Calculated properties

MACE-MPA-0 (machine-learned potential) gives trigonal Mg8TaNb3O18 (space group P3) an energy of mixing from Mg4Ta2O9 and Mg4Nb2O9 in the P-3c1 structure of -0.252 meV/atom.